First-principles data

Crystal & Space group & Case & Functional & Work function Φ [eV] \\
\hline
Ag2CuAl2 & R-3m & (10-11) surface, 4.9 Å film & HISS & 4.3 \\